Simulation summary

- magnesium yttrium fluoride (MgY₂F₈) in No. 12: r2SCAN mean atomic volume 12.9 A^3/atom
- titanium chromium nitride (TiCrN) in No. 129, neutral antisite titanium on the chromium sublattice, 24-atom cell, from the pure elements: HSE06 (remark: doubtful: it includes the strain energy of another functional's geometry) formation enthalpy -1.20 eV